Calculations on Ruddlesden-Popper Ba2SnO4 in I4/mmm with DFT-r2SCAN yield a static permittivity of 17.4.
With DFT-r2SCAN, we obtain for LaN3Ta in No. 74 a net moment of 0.20 μB/atom.
Calculations on Al2Mo in No. 180 with DFT-r2SCAN yield a volume of 15.2 Å³/atom.
With perturbation theory for the dielectric response (r2SCAN), we obtain for boron subarsenide (AsB6) an electronic permittivity behind the polarons of 7.40.
With DFT-r2SCAN, we obtain for As7F48In8Sc in No. 148 a calculated band gap of 1.36 eV.
Calculations on AlGa2Te3 in No. 12 with G0W0 from r2SCAN (with r2SCAN's spin-orbit coupling added) yield a calculated least direct gap by G0W0 with spin-orbit coupling of 2.25 eV and a calculated excess of the least direct gap over the band gap by G0W0 with spin-orbit coupling of 0.04 eV.
With DFT-r2SCAN, we obtain for CuGe24P6Si32W in No. 1 a bulk modulus of 84 GPa.
Calculations on 2H-LaBr2 in P63/mmc with r2SCAN+rVV10 yield a shear modulus of 12 GPa and a Young's modulus of 30 GPa.
With r2SCANh, we obtain for Hg3CdTe4 in P-43m an energy of formation of -0.33 eV/atom.
With DFT-r2SCAN, we obtain for half-Heusler LiPZn an electronic permittivity by r2SCAN of 8.77.
Calculations on the (01-11) surface plane of Ba3MgO9Ta2 in No. 164 with r2SCAN+rVV10 (remark: from the mean of two faces 2.5 eV apart) yield a semilocal ionisation energy of 5.31 eV and a semilocal electron affinity of 1.43 eV.
Calculations on La3O18Si6V in No. 1 with DFT-HSE06 yield a calculated band gap of 3.55 eV.